Computed values

PBEsol ΔSCF on r2SCAN+rVV10 geometries run on uncovered (110) face of tungsten, surface W atom (bonded to 10 W, and to Si and Cl of the adsorbate; 0.1 Å above the adsorbate-free surface's top heavy atom) beside reacted SiH3Cl (split into SiH3 (on W) and Cl (on W)), coverage 0.88 per nm² (remark: its lab check passed, but had no case like this; other products may be lower) finished: core-level W 4f7/2 binding energy (from the Fermi level, calibrated to one measured line) = 31.24 eV, core-level W 4f7/2 binding-energy shift (relative to the substrate's own line) = -0.15 eV
RPBE//r2SCAN+rVV10 run on (10-10) surface of ruthenium carrying 1.1 F per nm² on the terrace, etch step *RuF4 + *F → RuF5(g) (the Ru is an adatom, and takes F from the terrace), 0.92 nm² cell (remark: not checked against measurements; its electronic state is in doubt; other bonds change too; r2SCAN+rVV10's magnetism here may be an artefact; the open-shell product is less sure) finished: reaction energy (to the separated products) = 4.29 eV, desorption energy of the gaseous product = 4.25 eV, desorption energy of the gaseous product (from its lowest adsorbed form found) = 4.11 eV